{"compound": "Ba1 Ta1 Te3", "space_group": "P63/mmc", "system": "at p = 3 GPa", "method": "PBEsol", "volume strain εV [%]": -5.609}
{"compound": "Zr2Nb3N5", "space_group": "R-3m", "system": "at 4.5 GPa", "method": "r2SCAN", "volume strain εV [%]": -1.457}
{"compound": "Mo1 N3 W2", "space_group": "I4/mmm", "system": "at p = 2 GPa", "method": "r2SCAN", "volume strain εV [%]": -0.553}
{"compound": "As1 P1 Pb1 Si1", "space_group": "R3m", "system": "at p = 2 GPa", "method": "rev-vdW-DF2", "volume strain εV [%]": -3.390}
{"compound": "C2 Ge1 Pb3", "space_group": "P3m1", "system": "at p = 1 GPa", "method": "PBEsol", "volume strain εV [%]": -1.580}
{"compound": "1T-platinum(IV) selenide", "system": "at p = 0.5 GPa", "method": "PBE+D3(BJ)", "volume strain εV [%]": -0.774}
{"compound": "Al1 Ga1 In2 S6", "space_group": "P-6m2", "system": "at p = 2 GPa", "method": "PBEsol", "volume strain εV [%]": -2.261}
{"compound": "TaMo3N4", "space_group": "R-3m", "system": "at 6 GPa", "method": "PBE", "volume strain εV [%]": -1.776}
{"compound": "Na3CuI4", "space_group": "R-3m", "system": "at 0.5 GPa", "method": "PBE", "volume strain εV [%]": -2.330}
{"compound": "Hf1 O6 Pb2 Ru1", "space_group": "P4/mmm", "system": "at p = 9 GPa", "method": "PBE", "volume strain εV [%]": -4.971}
{"compound": "Ge1 Si1", "space_group": "P3m1", "system": "at p = 4 GPa", "method": "PBEsol", "volume strain εV [%]": -4.321}
{"compound": "Al1 B1 N2", "space_group": "P3m1", "system": "at p = 8 GPa", "method": "rev-vdW-DF2", "volume strain εV [%]": -3.358}
{"compound": "Mo2Ru3", "space_group": "P-3m1", "system": "at 5 GPa", "method": "r2SCAN", "volume strain εV [%]": -1.635}
{"compound": "Hf1 S2 Se2 W1", "space_group": "P3m1", "system": "at p = 1 GPa", "method": "PBE+D3(BJ)", "volume strain εV [%]": -2.125}
{"compound": "magnesium metagermanate (MgGeO3)", "space_group": "R32", "system": "at p = 8 GPa", "method": "PBE", "volume strain εV [%]": -4.165}
{"compound": "K1 Li1 Nb2 O6", "space_group": "R32", "system": "at p = 4 GPa", "method": "PBEsol", "volume strain εV [%]": -2.872}
{"compound": "Cu1 Pt1", "space_group": "P4/mmm", "system": "at p = 3 GPa", "method": "PBEsol", "volume strain εV [%]": -1.286}
{"compound": "ellisite (Tl3AsS3)", "system": "at p = 2 GPa", "method": "r2SCAN", "volume strain εV [%]": -7.381}
{"compound": "Al2 Co1 Ni1", "space_group": "P4/mmm", "system": "at p = 1.5 GPa", "method": "PBEsol", "volume strain εV [%]": -0.809}
{"compound": "Al1 B1 Ga1 N3", "space_group": "P3m1", "system": "at p = 9 GPa", "method": "r2SCAN", "volume strain εV [%]": -3.570}
{"compound": "Al1 In1 Mg1 O4", "space_group": "R3m", "system": "at p = 4.5 GPa", "method": "PBEsol", "volume strain εV [%]": -2.514}
{"compound": "Al10 Mo1 W1", "space_group": "P312", "system": "at p = 8 GPa", "method": "PBE", "volume strain εV [%]": -5.599}
{"compound": "Hf2 Ni1 Ru1 Si2", "space_group": "R-3m", "system": "at p = 1.5 GPa", "method": "LDA", "volume strain εV [%]": -0.927}
{"compound": "In3GaAl4O12", "space_group": "R3", "system": "at 10 GPa", "method": "PBEsol", "volume strain εV [%]": -4.678}